DFT results

the gas-phase dissociative ionization e⁻ + AlOCl2 → AlCl2⁺ + O + 2 e⁻; B2GP-PLYP-D3(BJ)//ωB97X-D3(BJ) (remark: not checked against measurements); thermodynamic threshold energy at 0 K: 12.30 eV
ion-pair production in the gas phase (e + SeCl(NH₂) → SeCl⁺ + NH₂⁻ + e); r2SCAN-D4//ωB97X-D3(BJ) (remark: not checked against measurements); thermodynamic threshold energy at 0 K: 11.20 eV
gas-phase dissociative ionization e⁻ + Si(nPr)Cl → Si(nPr)⁺ + Cl + 2 e⁻; ωB97M-V//ωB97X-D3(BJ) (remark: not checked against measurements); thermodynamic threshold energy at 0 K: 11.07 eV
electron-impact ion-pair formation from gas-phase OAc giving CH₃CO⁺ and O⁻, parent molecule: the neutral radical of the acetato ligand; r2SCAN-D4//ωB97X-D3(BJ) (remark: not checked against measurements); thermodynamic threshold energy at 0 K: 10.29 eV
dissociative ionization of gas-phase VO₂Br by electron impact to give VO₂⁺ + Br + 2e⁻; r2SCAN-D4//ωB97X-D3(BJ) (remark: not checked against measurements); thermodynamic threshold energy at 0 K: 12.42 eV
gas-phase dissociative electron attachment e⁻ + TiCp(NH2)2 → TiCp(NH2) + NH2⁻; B2GP-PLYP-D3(BJ)//ωB97X-D3(BJ) (remark: not checked against measurements); thermodynamic threshold energy at 0 K: 3.25 eV
dissociative ionization of gaseous ZrBr by electron impact to form Zr⁺ + Br + 2 e⁻; PBE0-D3(BJ)//ωB97X-D3(BJ) (remark: not checked against measurements; includes a large, rough spin-orbit shift; a ground state's spin is unsure; an atom's spin-orbit lowering may be too small); thermodynamic threshold energy at 0 K: 10.70 eV
dissociative attachment process e + GaH(AsH₃) → H⁻ + Ga(AsH₃) in the gas phase; CCSD(T)//ωB97X-D3(BJ) (remark: not checked against measurements); thermodynamic threshold energy at 0 K: 2.12 eV
gas-phase ion-pair formation e⁻ + InMe2(tBu) → InMe(tBu)⁺ + CH3⁻ + e⁻; B2GP-PLYP-D3(BJ)//ωB97X-D3(BJ) (remark: not checked against measurements); thermodynamic threshold energy at 0 K: 8.22 eV
the gas-phase dissociative ionization e⁻ + Mo(EtCp)2H → Mo(EtCp)H + EtCp⁺ + 2 e⁻; ωB97M-V//ωB97X-D3(BJ) (remark: not checked against measurements; a ground state's spin is unsure); thermodynamic threshold energy at 0 K: 12.92 eV
the gas-phase dissociative electron attachment e⁻ + SiCpMe3 → SiMe3 + Cp⁻; r2SCAN-D4//ωB97X-D3(BJ) (remark: not checked against measurements); thermodynamic threshold energy at 0 K: 1.27 eV
gas-phase ion-pair formation e⁻ + ZnH(NEt2) → Zn(NEt2)⁺ + H⁻ + e⁻; PBE0-D3(BJ)//ωB97X-D3(BJ) (remark: not checked against measurements); thermodynamic threshold energy at 0 K: 9.75 eV
gas-phase dissociative attachment (e + Cr(PF₃)₂ → PF₃⁻ + Cr(PF₃)); r2SCAN-D4//ωB97X-D3(BJ) (remark: not checked against measurements); thermodynamic threshold energy at 0 K: 0.64 eV
gas-phase dissociative ionization e⁻ + SnMe3(dmp) → SnMe2(dmp) + CH3⁺ + 2 e⁻, dmp: 3-dimethylaminopropyl; PBE0-D3(BJ)//ωB97X-D3(BJ) (remark: not checked against measurements); thermodynamic threshold energy at 0 K: 12.79 eV
gas-phase dissociative electron attachment e⁻ + In(CH2Ph)Cl2 → InCl2⁻ + CH2Ph; r2SCAN-D4//ωB97X-D3(BJ) (remark: not checked against measurements); thermodynamic threshold energy at 0 K: -1.33 eV
gas-phase dissociative electron attachment e⁻ + Al(NEt2) → Al + NEt2⁻; B2GP-PLYP-D3(BJ)//ωB97X-D3(BJ) (remark: not checked against measurements); thermodynamic threshold energy at 0 K: 3.04 eV
gas-phase ion-pair formation e⁻ + Mo(NtBu)2Me2 → Mo(NtBu)2Me⁺ + CH3⁻ + e⁻; PBE0-D3(BJ)//ωB97X-D3(BJ) (remark: not checked against measurements); thermodynamic threshold energy at 0 K: 9.41 eV
dissociative attachment process e + ZrCl₃I → Cl⁻ + ZrCl₂I in the gas phase; r2SCAN-D4//ωB97X-D3(BJ) (remark: not checked against measurements); thermodynamic threshold energy at 0 K: 1.36 eV
dissociative ionization of gas-phase InCl(NH₃) by electron impact to give In(NH₃)⁺ + Cl + 2e⁻; r2SCAN-D4//ωB97X-D3(BJ) (remark: not checked against measurements); thermodynamic threshold energy at 0 K: 9.61 eV
dissociative attachment process e + SnH₂(OH) → H⁻ + SnH(OH) in the gas phase; ωB97M-V//ωB97X-D3(BJ) (remark: not checked against measurements); thermodynamic threshold energy at 0 K: 0.74 eV
the gas-phase ion-pair formation e⁻ + MoCl(NCMe) → Mo(NCMe)⁺ (rearranged) + Cl⁻ + e⁻, NCMe: acetonitrile; B2GP-PLYP-D3(BJ)//ωB97X-D3(BJ) (remark: not checked against measurements; a ground state's spin is unsure); thermodynamic threshold energy at 0 K: 6.57 eV
the gas-phase dissociative ionization e⁻ + ScCl3(PH3) → ScCl2(PH3)⁺ + Cl + 2 e⁻; CCSD(T)//ωB97X-D3(BJ) (remark: not checked against measurements); thermodynamic threshold energy at 0 K: 11.62 eV
the gas-phase dissociative electron attachment e⁻ + GaMe2(GeH3) → GaMe2⁻ + GeH3; PBE0-D3(BJ)//ωB97X-D3(BJ) (remark: not checked against measurements); thermodynamic threshold energy at 0 K: 1.96 eV
the gas-phase dissociative electron attachment e⁻ + GeO(OH)2 → GeO(OH)⁻ + OH; B2GP-PLYP-D3(BJ)//ωB97X-D3(BJ) (remark: not checked against measurements); thermodynamic threshold energy at 0 K: 0.93 eV
gas-phase dissociative ionization e⁻ + BMe2(SiCl3) → BMe2 + SiCl3⁺ + 2 e⁻; ωB97M-V//ωB97X-D3(BJ) (remark: not checked against measurements); thermodynamic threshold energy at 0 K: 11.66 eV
gas-phase ion-pair formation e⁻ + 1-C6H12 → CH2CHCH2CH2CH2⁺ (rearranged) + CH3⁻ + e⁻, parent molecule: 1-hexene; r2SCAN-D4//ωB97X-D3(BJ) (remark: not checked against measurements); thermodynamic threshold energy at 0 K: 10.33 eV
appearance of Br⁺ from gaseous VBr₄ under electron impact (co-products: VBr₃ + 2 e⁻); r2SCAN-D4//ωB97X-D3(BJ) (remark: not checked against measurements); thermodynamic threshold energy at 0 K: 14.69 eV
gas-phase dissociative ionization e⁻ + AlMeCl → AlMe + Cl⁺ + 2 e⁻; r2SCAN-D4//ωB97X-D3(BJ) (remark: not checked against measurements); thermodynamic threshold energy at 0 K: 16.97 eV
the gas-phase ion-pair formation e⁻ + BF(OH)2 → BF(OH)⁺ + OH⁻ + e⁻; ωB97M-V//ωB97X-D3(BJ) (remark: not checked against measurements); thermodynamic threshold energy at 0 K: 12.16 eV
gas-phase dissociative ionization e⁻ + SiF2(NHMe) → SiF2⁺ + NHMe + 2 e⁻; ωB97M-V//ωB97X-D3(BJ) (remark: not checked against measurements); thermodynamic threshold energy at 0 K: 12.88 eV
gas-phase dissociative ionization e⁻ + SnMeF3 → SnF3 + CH3⁺ + 2 e⁻; r2SCAN-D4//ωB97X-D3(BJ) (remark: not checked against measurements); thermodynamic threshold energy at 0 K: 12.90 eV
electron-impact ion-pair formation from gas-phase MoClBr giving MoCl⁺ and Br⁻; B2GP-PLYP-D3(BJ)//ωB97X-D3(BJ) (remark: not checked against measurements); thermodynamic threshold energy at 0 K: 8.19 eV